First-principles data

* SrAu6Ga4 (P-6m2): r²SCAN dNN(Au–Ga) 2.56 Å, dNN(Sr–Au) 3.35 Å
* Pb2NpTeO8 (P21/c): r²SCAN dNN(Np–O) 1.82 Å, dNN(Te–O) 1.91 Å, dNN(Pb–O) 2.39 Å
* Ac2Pu2O7 (Fd-3m): r²SCAN dNN(Pu–O) 2.24 Å, dNN(Ac–O) 2.46 Å
* Sc6CoP2 (P-62m): r²SCAN dNN(Sc–Co) 2.60 Å, dNN(Sc–P) 2.76 Å
* Rb2Sc2US6 (C2/m): r²SCAN+rVV10 dNN(Sc–S) 2.60 Å, dNN(U–S) 2.70 Å, dNN(Rb–S) 3.27 Å
* BaMgAg3 (P63/mmc): r²SCAN first-neighbor distance r(Ag–Ag) 2.81 Å, dNN(Mg–Ag) 2.83 Å, dNN(Ba–Ag) 3.48 Å
* LaNb2Co9 (R-3m): r²SCAN first-neighbor distance r(Co–Co) 2.37 Å, dNN(Nb–Co) 2.76 Å, dNN(La–Co) 2.82 Å
* Ti6WGa5 (C2/m): r²SCAN dNN(Ti–Ga) 2.72 Å, dNN(Ti–W) 2.73 Å
* sodium tetraiodoaluminate (Pnma): r²SCAN+rVV10 dNN(Al–I) 2.53 Å, dNN(Na–I) 3.16 Å
* Ba2CuAl7 (P-4m2): r²SCAN first-neighbor distance r(Al–Al) 2.63 Å, dNN(Cu–Al) 2.63 Å, dNN(Ba–Al) 3.46 Å
* Cs2MgCdBr6 (R-3m): r²SCAN+rVV10 dNN(Mg–Br) 2.65 Å, dNN(Cd–Br) 2.74 Å, dNN(Cs–Br) 3.83 Å
* Ti2PdAu (P4/mmm): r²SCAN dNN(Ti–Pd) 2.78 Å, dNN(Ti–Au) 2.87 Å
* Tl2MoF6 (P-3m1): r²SCAN+U dNN(Mo–F) 1.97 Å, dNN(Tl–F) 2.87 Å
* Li2Y2PaS6 (C2/m): r²SCAN dNN(Pa–S) 2.70 Å, dNN(Y–S) 2.72 Å, dNN(Li–S) 2.73 Å
* RbCr3S3 (P63/m): r²SCAN dNN(Cr–S) 2.41 Å, dNN(Rb–S) 3.50 Å
* SrRh4Si4 (P42/nmc): r²SCAN first-neighbor distance r(Si–Si) 2.38 Å, dNN(Rh–Si) 2.39 Å, dNN(Sr–Si) 3.21 Å
* Cs3KIn2Br6 (C2/m): r²SCAN+rVV10 dNN(In–Br) 2.98 Å, dNN(K–Br) 3.17 Å, dNN(Cs–Br) 3.44 Å
* Ca2NiPt4Sn3 (P-4m2): r²SCAN dNN(Pt–Sn) 2.60 Å, dNN(Ni–Pt) 2.65 Å, dNN(Ca–Pt) 3.12 Å
* Sr2LaWO6 (P-1): r²SCAN+U dNN(W–O) 1.93 Å, dNN(La–O) 2.30 Å, dNN(Sr–O) 2.47 Å
* CuAg3Zn4 (P4/mmm): r²SCAN dNN(Cu–Zn) 2.53 Å, dNN(Ag–Zn) 2.74 Å
* YAgS2 (I41md): r²SCAN dNN(Ag–S) 2.72 Å, dNN(Y–S) 2.72 Å
* Rb4SnGeTe6 (P1): r²SCAN+rVV10 dNN(Ge–Te) 2.53 Å, dNN(Sn–Te) 2.69 Å, dNN(Rb–Te) 3.62 Å
* SrLa2YRu (P4/mmm): r²SCAN dNN(La–Ru) 2.81 Å, dNN(Y–Ru) 2.84 Å, dNN(Sr–Y) 3.97 Å
* Co3RhAl4 (P4/mmm): r²SCAN dNN(Co–Al) 2.46 Å, dNN(Rh–Al) 2.56 Å